Task: estimate the DFT (r2SCAN) result for hexagonal ZrN in P6_3/mmc.
Answer: resistivity at 300 K of a square wire 8 nm wide in r2SCAN 35.8 μΩ cm

Task: estimate the DFT (r2SCAN) result for Heusler ScNi2Sn in Fm-3m.
Answer: resistivity at 300 K of a square wire 8 nm wide in r2SCAN 54.4 μΩ cm

Q: What does DFT (r2SCAN) give for Zr3B2C2 in R-3m?
A: The resistivity at 300 K of a square wire 8 nm wide in r2SCAN is 41.8 μΩ cm.

Task: estimate the DFT (r2SCAN) result for orthorhombic Zr2O in Pnnm.
Answer: resistivity at 300 K of a square wire 8 nm wide in r2SCAN 42.1 μΩ cm

Task: estimate the DFT (r2SCAN) result for hexagonal Os3ReB4 in P-6m2.
Answer: resistivity at 300 K of a square wire 8 nm wide in r2SCAN 18.4 μΩ cm

Task: estimate the DFT (r2SCAN) result for orthorhombic NiCaGe2 in Cmcm.
Answer: resistivity at 300 K of a square wire 8 nm wide in r2SCAN 28.0 μΩ cm

Task: estimate the DFT (r2SCAN) result for tetragonal Ni2Sm3B2N3 in I4/mmm.
Answer: resistivity at 300 K of a square wire 8 nm wide in r2SCAN 44.6 μΩ cm

Q: What does DFT (r2SCAN) give for trigonal Ag2Hf4ScB8 in P3m1?
A: The resistivity at 300 K of a square wire 8 nm wide in r2SCAN is 43.7 μΩ cm.

Q: What does DFT (r2SCAN) give for orthorhombic AuCu9Ca2 in Cmmm?
A: The resistivity at 300 K of a square wire 8 nm wide in r2SCAN is 12.4 μΩ cm.

Task: estimate the DFT (r2SCAN) result for orthorhombic LiNaC12 in Immm.
Answer: resistivity at 300 K of a square wire 8 nm wide in r2SCAN 10.8 μΩ cm

Q: What does DFT (r2SCAN) give for rhombohedral NbZrYB6 in R3m?
A: The resistivity at 300 K of a square wire 8 nm wide in r2SCAN is 43.3 μΩ cm.

Q: What does DFT (r2SCAN) give for cubic RhDy2Li in Fm-3m?
A: The resistivity at 300 K of a square wire 8 nm wide in r2SCAN is 31.1 μΩ cm.

Q: What does DFT (r2SCAN) give for half-Heusler PtMgSb?
A: The resistivity at 300 K of a square wire 8 nm wide in r2SCAN is 23.2 μΩ cm.

Q: What does DFT (r2SCAN) give for hexagonal OsRe2B6 in P6_3/mmc?
A: The resistivity at 300 K of a square wire 8 nm wide in r2SCAN is 9.7 μΩ cm.

Task: estimate the DFT (r2SCAN) result for orthorhombic AgPt9CsGeAs2 in Amm2.
Answer: resistivity at 300 K of a square wire 8 nm wide in r2SCAN 32.4 μΩ cm

Q: What does DFT (r2SCAN) give for hexagonal NbTiB4 in P6/mmm?
A: The resistivity at 300 K of a square wire 8 nm wide in r2SCAN is 16.3 μΩ cm.

Q: What does DFT (r2SCAN) give for tetragonal Au2NaK2 in P4_2/mnm?
A: The resistivity at 300 K of a square wire 8 nm wide in r2SCAN is 52.0 μΩ cm.

Q: What does DFT (r2SCAN) give for HfBeSi in P63/mmc?
A: The resistivity at 300 K of a square wire 8 nm wide in r2SCAN is 56.7 μΩ cm.

Task: estimate the DFT (r2SCAN) result for cubic Tc2VTi in Fm-3m.
Answer: resistivity at 300 K of a square wire 8 nm wide in r2SCAN 18.2 μΩ cm

Q: What does DFT (r2SCAN) give for tetragonal Al5Ag3Ac2 in P4mm?
A: The resistivity at 300 K of a square wire 8 nm wide in r2SCAN is 36.9 μΩ cm.

Q: What does DFT (r2SCAN) give for CuRhTe2 in P-3m1?
A: The resistivity at 300 K of a square wire 8 nm wide in r2SCAN is 58.3 μΩ cm.

Q: What does DFT (r2SCAN) give for orthorhombic Al7Ni6Tb2LiSi2 in Cmmm?
A: The resistivity at 300 K of a square wire 8 nm wide in r2SCAN is 13.8 μΩ cm.

Task: estimate the DFT (r2SCAN) result for Sc6Zr2N7 in Fm-3m.
Answer: resistivity at 300 K of a square wire 8 nm wide in r2SCAN 36.7 μΩ cm

Q: What does DFT (r2SCAN) give for InZr2N MAX phase?
A: The resistivity at 300 K of a square wire 8 nm wide in r2SCAN is 48.5 μΩ cm.